Task: estimate the DFT (r2SCAN) result for the (100) surface plane of BaCoSi2 (Pmmn) (t_film = 3.9 Å).
Answer: specific surface energy 1.1 J/m²

Task: estimate the r2SCAN+D3(BJ) result for a 2D slab of AsSe2 (C2) (1 monolayer).
Answer: harmonic mean of the directional hole effective masses 0.430 m0

Q: What does r2SCAN+SOC give for In_Zn (next to 2 Cu, 4 Ir and 6 Zn) in Ir2CuZn5 (I4/mmm) (1 of 20 replaced)?
A: The DOS near E_F (about ±0.4 eV) is 0.353 states/eV per atom.

Q: What does DD-RSH-CAM give for As_Mg in magnesium acetylide (P42/mnm) (1 of 16 replaced) (remark: doubtful: the cell's symmetry or starting geometry may have kept it from a lower structure)?
A: The calculated largest eigenvalue gap in the neighborhood of the Fermi level is 2.505 eV and the calculated energy gap between occupied and unoccupied states is 2.505 eV.

Q: What does DFT (PBEsol) give for TaAu4 (I4/m)?
A: The DOS near E_F (about ±0.4 eV) is 0.652 states/eV per atom, the polycrystalline shear modulus in the Voigt-Reuss-Hill approximation is 31.42 GPa, the VRH Young's modulus is 89.51 GPa, the elastic tensor component C11 is 233.7 GPa, the elastic tensor component C12 is 187.6 GPa and the elastic tensor component C13 is 175.8 GPa.

Task: estimate the r2SCAN+SOC result for Ca5Pb3 (P63/mcm).
Answer: DOS near E_F (about ±0.4 eV) 0.547 states/eV per atom

Task: estimate the optB88-vdW result for Zr2Ag (I4/mmm).
Answer: DOS near E_F (about ±0.4 eV) 0.815 states/eV per atom

Q: What does r2SCAN+SOC give for the (001) surface plane of Y2Sb (P4/nmm) (t_film = 8.4 Å) (remark: doubtful: it includes the strain energy of another functional's geometry)?
A: The specific surface energy is 0.9 J/m².

Q: What does DFT (r2SCAN) give for the (001) surface plane of NiSbTe (P213) (t_film = 6.3 Å)?
A: The DOS near E_F (about ±0.2 eV) is 0.806 states/eV per atom.

Q: What does r2SCAN+D3(BJ) give for Mo3VSe7Te (P3m1)?
A: The DOS near E_F (about ±0.4 eV) is 0.165 states/eV per atom, the electron spin polarization in an energy window around E_F is -13.71 % and the largest single-site spin moment (m_max) is 1.104 Bohr magnetons.

Task: estimate the PET-OMat-S (machine-learned potential) result for CoNiGe (Pmc21).
Answer: cell volume per atom 12 Å3/atom

Q: What does mBEEF give for Sc_Zn in wurtz-stannite copper zinc silicon sulfide (1 of 4 replaced)?
A: The total spin magnetic moment of the cell is 1 Bohr magnetons and the largest single-site spin moment (m_max) is 0.669 Bohr magnetons.